Computed values

Li4Cl3Br [P4/mmm] | DFT (PBE) | calculated direct gap Eg,dir: 3.951 eV
kyanite (Al₂SiO₅) [P-1], at 1.5 gigapascals | mBJ | harmonic mean of the directional hole effective masses: 2.696 mₑ
trigonal ordered Mg₀.₅Cd₀.₅S₀.₅Se₀.₅ [P3m1], -1.6% (10-10) biaxial strain | r2SCAN meta-GGA (remark: without LO-TO splitting) | highest Γ-point phonon frequency: 314 cm-1
trigonal ZrSnS₃Te [P3m1] | PBE+D3(BJ) | calculated energy gap: 0.00 eV
orthorhombic ordered Ta₀.₇₅Nb₀.₂₅C [Pmmm], +1.5% [001] uniaxial strain, lateral dimensions fixed | PET-MAD-S 1.6 (machine-learned potential) | energy relative to the unstrained structure: 3.114 meV atom⁻¹ | axial stress under uniaxial loading (tensile positive): 5.935 GPa
B4N3P [Cm], +1.2% shear strain between [010] and [100] | r2SCAN meta-GGA | conduction-band effective mass: 0.43 mₑ
tetragonal B₂PN [P-4m2], cell parameters taken from B₂AsN | HSE03 | calculated energy gap: 1.25 eV
rock-salt ThC [Fm-3m] | rVV10 (remark: without LO-TO splitting) | highest Γ-point phonon frequency: 167 cm-1